Simulation summary

As1 I1 La4 O4 [P4/mmm] by HSE → calculated smallest direct band-gap energy Eg,dir 0.70 eV